DFT results

Calculations on an O atom (neighbours Ga at 1.86 Å (which has 4 O), Zn at 2.02 Å (4 O), Zn at 2.08 Å (4 O), Zn at 2.17 Å (4 O); 2.56 Å from the defect) at an O vacancy (charge +2; the missing O was bonded to 1 In and 2 Ga; nearest metals Ga at 2.4 Å, Zn at 2.7 Å, Ga at 2.7 Å, In at 2.8 Å and Zn at 2.8 Å) in amorphous InGaZnO4 (cooled at 3 K/ps) (1 eV broadening, energy scale calibrated to ZnO's measured peak) with LAK with a full core hole on r2SCAN geometries (remark: such values missed their lab check; a learned potential made the glass) yield an O K-edge absorption onset at a cross section of 0.25 Mb of 531.95 eV, an absorption-weighted mean photon energy ⟨E⟩ at the O K edge from 528 to 548 eV of 538.37 eV, an O K-edge XANES peak energy (peak 1 of 3) of 534.0 eV, a position of the 2nd of 3 oxygen K-edge absorption peaks of 543.6 eV and an O K-edge photoabsorption peak location (no. 3 of 3) of 547.1 eV. Calculations on the gas-phase reaction Rh(C5Me5)(chd) + H2 → RhH(chd) + C5Me5H (chd: 1,3-cyclohexadiene) with PBE0-D3(BJ) yield a magnitude of the imaginary vibrational frequency at the first-order saddle point of 1010 1/cm, a H···H separation in the TS geometry for the bond undergoing cleavage of 1.172 Å, a d(Rh-C) of the breaking bond in the transition state of 2.635 Å, an internuclear distance of the partially formed C-H bond in the activated complex of 1.522 Å and an internuclear distance of the partially formed Rh-H bond in the activated complex of 1.620 Å. Calculations on V_Si at the Ca-terminated (010) surface of CrB-type CaSi (ideal surface with the energetically preferred termination) with RPBE (remark: the same calculation in r2SCAN missed its lab check on pure metals' adatoms; uses lower magnetic states in which it wasn't relaxed) yield a migration energy along [001] of 1.83 eV, an activation energy for diffusion along [001] (formation + migration), stoichiometric crystal at 300 °C of 2.85 eV, a migration energy perpendicular to [001] of 2.83 eV and an activation energy for diffusion perpendicular to [001] (formation + migration), stoichiometric crystal at 300 °C of 3.85 eV. With HSE06 on r2SCAN geometries, we obtain for an O atom (bonded to 2 In and 1 Zn at 1.91 to 2.03 Å) in amorphous multicomponent oxide with In, Ga and Zn cations in a mole ratio of 3:1:1 (defect-free quenched configuration #1) (remark: such values missed their lab check; a learned potential made the glass) a C_Q(¹⁷O) of 4.24 MHz. Calculations on Pd_Mo point defect in suspended monolayer 2H-MoSe₂ with dielectric-dependent range-separated hybrid r2SCAN (remark: such values missed their lab check) yield a (0/+1) thermodynamic transition level above the valence band edge of 0.67 eV, a (0/+1) thermodynamic transition level below the conduction band edge of 1.76 eV, a vacuum-aligned ε(+1/0) of -5.31 eV, a (−1/0) thermodynamic transition level above the valence band edge of 1.62 eV, a (−1/0) thermodynamic transition level below the conduction band edge of 0.82 eV and a vacuum-aligned ε(0/-1) of -4.37 eV. With rev-vdW-DF2, we obtain for the elementary step SiF* → F* + Si* on the (111) surface of NiSi terminated by both Ni and Si (remark: not checked against measurements) a reaction energy E_rxn, non-interacting separate adsorbates of -0.40 eV. With ωB97M-V//ωB97X-D3(BJ), we obtain for ion-pair production in the gas phase (e + SF₂Br → SF₂⁺ + Br⁻ + e) (remark: not checked against measurements) a thermochemical threshold at 0 K of 7.19 eV. Calculations on the perovskite modification of KNbO₃ (R3m, cell relaxed at zero pressure, pseudocubic frame with a ≤ b ≤ c) with r2SCAN+rVV10 (remark: one mode may be slightly unstable) yield a unit cell parameter a of 4.006 Å, a lattice parameter b of 4.007 Å, a cell length c of 4.007 Å and a V/Z of 64.34 Å³. With rev-vdW-DF2, we obtain for the reaction Ru(EtCp)2* + O* → Ru(cyclo[C(CH2CH3)CCHCHCH])(EtCp)* + OH* on Ru(10-15) (remark: this method missed its lab check) an activation energy Ea (reference: reactants adsorbed separately) of 1.27 eV. With optB88-vdW//r2SCAN+rVV10, we obtain for H2 adsorbed on β-Si3N4(0001) with 6.0 OH and 6.0 NH per nm², carrying the product of O-H* + MoCl5 → O-MoCl4* + HCl (in-plane cell area 1.50 nm²) (remark: not checked against measurements; the precursor's own reaction is doubtful; the slab has a lower form) a non-dissociative adsorption energy (negative if bound) of -0.04 eV. Calculations on single-atom Rh on a suspended graphene sheet with a 4O-substituted divacancy rim (at its adsorption site) with r2SCAN+rVV10 yield a q_Bader(Rh) of 0.18 e and a shortest Rh–C interatomic distance of 1.99 Å. Calculations on the reaction B-O + H2O → B-OH + H-O of one molecule with one B-O bond in Si₃₀B₈O₇₂ glass (a borosilicate with cation ratio B:Si = 4:15) (single site chosen for a low-energy product: bond length 1.37 Å, B under attack with 3 O neighbors, departing O with 2 B neighbors and a bond angle of 130°) with PBE0-D3(BJ) on r2SCAN+rVV10 geometries (remark: the glass is a bond-switching model) yield a calculated E_LUMO − E_HOMO at Γ for the starting cell without the molecule of 8.28 eV, a calculated Γ–Γ gap of the periodic cell at the reactant-complex geometry of 7.65 eV, a calculated zone-centre energy gap of the cell at the reaction's saddle point of 8.10 eV and a calculated cell bandgap at the Γ point after the reaction of 8.37 eV.